DFT results

compound  method  remark  result
rhombohedral CuAlO2(01-12)/tetragonal InGaSb2(100) [zincblende (110)] heterojunction  r²SCAN+rVV10 with HSE06 band edges  -  barrier height for holes going from the film to the substrate -1.64 eV; barrier height for electrons going from the substrate to the film 1.74 eV
tetragonal Sn(100) grown on tetragonal TiAl3(001), coincidence cell 3  r²SCAN+rVV10  -  interface separation energy 2.38 J/m²; shortest nearest-neighbour distance across the interface 2.75 angstrom; work function of the film minus that of the substrate -0.241 eV
cubic Cu3NbS4(100) covered by CuAu-I-type MnPt(001)  r²SCAN+rVV10 with HSE06 band edges  this method failed a lab check: a barrier's change between two metals on one substrate  n-type Schottky barrier 0.863 eV; p-type Schottky barrier 1.72 eV
SiO2(101) (I-42d) covered by tetragonal MoSi2(101), coincidence cell 3  r²SCAN+rVV10 with HSE06 band edges  this method failed a lab check: a barrier's change between two metals on one substrate  n-type Schottky barrier 3.12 eV; p-type Schottky barrier 4.70 eV